DFT results

compound	space group	case	method	remark	result
Y3Al5O12 garnet	-	Sb substitutional on Y (Sb(Y))	DFT-HSE06	the host's gap may be too narrow	(0/2+) transition level above the valence band 2.32 eV; (0/2+) transition level below the conduction band 3.98 eV
amorphous silicon oxycarbide with 9% C and no H (modelled as Si42C10O64)	-	one Cl2 molecule, at one cell's lowest site, centred 3.19 Å from the nearest atom of the undisturbed glass, closest contact Cl to O 3.22 Å	r²SCAN+rVV10	not checked against measurements; the glass is a bond-switching model; for the intact gas, which may also react with the glass	incorporation energy relative to the isolated gas species (negative if bound) -0.57 eV; zero-point energy (ZPE) contribution to the energy of solution 0.01 eV
metal–ferroelectric–metal stack (P4mm BaTiO3 (001) film, NiAl (001) electrodes with Ni termination, short-circuited)	-	17 cation planes thick, ending in BaO, CsCl-type NiAl strained to fit the film, abrupt single-domain model	r²SCAN+rVV10	the same calculation in HSE06 missed its lab check	electron injection barrier at the electrode from which the polarization points away 0.67 eV; electron injection barrier at the electrode to which the polarization points 0.44 eV; hole barrier height for polarization directed away from the interface 1.55 eV; Schottky barrier for holes ΦBp (P toward the contact) 1.78 eV
dissociative ionization of gaseous Ta(SH)2 to Ta(SH)⁺ + SH + 2e⁻ by electron impact	-	-	PBE0-D3(BJ)//ωB97X-D3(BJ)	not checked against measurements; a ground state's spin is unsure	thermochemical threshold Eth(0 K) 11.02 eV
Si-Ge bond oxidation in SiGe (modeled as a SiH(SiH3)2-GeH3 cluster) by peracetic acid (PAA) in aqueous solution	-	3 further explicit waters, etchant at 1 mol/L, one-step oxidation	LC-ωPBE-D3(BJ)/SMD//B3LYP-D4	this method missed its lab check	ΔG(separated reactants → reactant complex) at 25 °C 20.2 kJ mol⁻¹; Gibbs energy of the transition state relative to the separated reactants (Si-O forms, Ge-O forms, Si-Ge breaks, O-O breaks and 2 H transfers, 25 °C) 145.7 kJ/mol; ΔG(separated reactants → product complex) at 25 °C -386.2 kJ mol⁻¹
the first transition state in the aqueous cleavage of the Si-O bond of SiF2-O in the ring SiF2O(SiH2O)3 (a cluster model of SiO2) by HF2⁻	-	3 further explicit waters, etchant at 1 mol/L, associative path; at this point: Si-F forms	ωB97M-V/SMD//B3LYP-D4	-	Si–O(leaving group) Wiberg bond index 0.75; IAO atomic charge at the Si centre 2.03 e; intrinsic atomic orbital (IAO) charge of the departing oxygen -1.01 e; Wiberg index for the partially formed Si-F bond 0.14
Pt	No. 225	unsupported nanowire of diameter 1.26 nm with its axis along [110], made, 23 atoms per repeat	RPBE on rescaled PBEsol geometries	this method missed its lab check on elements' work functions	work function 5.34 eV
fluorite-type ScH2	Fm-3m	r2SCAN structure	r²SCAN + Boltzmann transport with a constant mean free path	this method missed its lab check	ordinary RH at 295 K (low-field limit, negative if electron-like) 0.141 ×10⁻¹⁰ m³/C
amorphous WO3 surface bearing 4.1 OH groups per square nanometer, a model of the native oxide on W metal	-	H2 adsorbed on a full inhibitor layer of (dimethylamino)trimethylsilane (bound by SiMe3(NMe2) + H* → SiC3H9* + C2H7N; 2.7 per nm²), 1.46 nm² cell	ωB97M-V//r²SCAN+rVV10	r2SCAN+rVV10 missed its lab check on layers' densities and losses; one patch of a glass that a learned potential made	molecular adsorption energy (negative if bound) -0.09 eV
isolated neutral Ta–Tl atom pair	-	lowest electronic state found, classical scattering by the repulsive part of the potential, Ta striking Tl at rest, by laboratory energy	scalar-relativistic r²SCAN	not checked against measurements	elastic stopping cross section at 189 eV 549 eV Å²; elastic stopping cross section at 566 eV 1070 eV Å²; elastic stopping cross section at 1885 eV 2120 eV Å²; elastic stopping cross section at 5656 eV 3720 eV Å²
gas-phase reaction RuF3 + NH3 → RuF2(NH2) + HF	-	-	transition-state theory on PBE0-D3(BJ)	not checked against measurements; the saddle lies below the separated products; a ground state's spin is unsure; the reactants first form a complex; the products need a change of spin; the barrier from the reactants' complex may be much higher	log10 of the pseudo-first-order rate coefficient (s⁻¹) at 300 °C under 100 Pa of the co-reactant 6.9; log10 of the pseudo-first-order rate coefficient (s⁻¹) at 400 °C under 100 Pa of the co-reactant 6.2
gaseous C2F5	-	name: pentafluoroethyl radical	r²SCAN-D4//ωB97X-D3(BJ)	this method's mean absolute error is over its lab check's limit	adiabatic EA 1.63 eV